| Formula | Symmetry | Method | γ (most stable face and termination) [J/m2] | Work function ϕ of the energetically favoured termination of the easiest-to-form crystal face [eV] |
|---|---|---|---|---|
| CsRhCuAs2 | I-4m2 | r2SCAN meta-GGA | 0.32 | 0.71 |